First-principles data

Ba₆SeSTe₄ [C2/m] by r²SCAN -> mean distance from the Ba site to its 6 nearest neighbours 3.444 Å